Computed values

We ran PBE on Y2GaCd2As (space group Amm2) and found that its formation energy is -0.58 eV per atom.
We ran PBEsol on SiGe7 (space group P3m1) and found that its formation energy is 0.02 eV per atom.
We ran r2SCAN+D3(BJ) on SnMgO2 (space group P4mm) and found that its formation energy is -1.96 eV per atom.
When rock-salt ZrN (space group Fm-3m) is calculated with optB86b-vdW (remark: doubtful: it includes the strain energy of another functional's geometry), the formation energy is -1.99 eV per atom. Experiment gives it a formation enthalpy of -87 kcal/mol (298 K).